Formula & Symmetry & Functional & Result \\
\hline
Na₅AsSe₄Br₂ & Amm2 & r2SCAN+rVV10 & mass per unit volume 3.30 g/cm3; formation energy with respect to competing phases 58 meV/atom; E$_{coh}$ 2.98 eV atom⁻¹ \\
KCu4MgV3O13 & P21/m & r2SCAN+U & total magnetic moment per atom 0.00 μB/atom \\